Simulation summary

InNTi3 (C2/m, #12)
functional: PET-OMAD-S (machine-learned potential)
formation energy: -0.97 eV/atom

Ba2GaPSn (P-1, #2), neutral point defect V_{Ga}, 30-atom cell, from the pure elements
functional: PET-OMat-S (machine-learned potential)
formation energy: 1.10 eV

strontium zinc oxide(010) surface (Pnma, #62), 8.3 Å film
functional: r2SCAN+D4
surface energy: 1.64 J/m2

Br2PtSe2 (C2/m, #12), nanosheet, 3 layers
functional: HLE17
calculated band gap: 0.61 eV